* wurtzite gallium mononitride (P6_3mc, hexagonal), vacancy–aluminum complex (v_Ga–Al_Ga), charge -1, spin 1, about C1 symmetry, nucleus: Ga with 4 N at 1.92 to 1.96 Å, 1.92 Å from the atom with the most spin, the highest in isotropic coupling's size of 3 such: HSE06 ⁶⁹Ga nuclear quadrupole coupling eQV_zz/h 11.5 MHz, ηQ 0.73, spin-up minus spin-down electron count in the atom's Voronoi cell -0.005 electrons, Ns↑ − Ns↓ in the atom's PAW sphere -0.006 electrons, p contribution to the site's PAW-sphere spin magnetisation -0.011 electrons, d-orbital spin population in the atom's PAW sphere 0.009 electrons